First-principles data

## platinum disulfide (#164), (0001) in-plane biaxial strain of -0.8%
LDA results
lowest optical phonon frequency at Γ (imaginary shown as negative): 299.1 cm^-1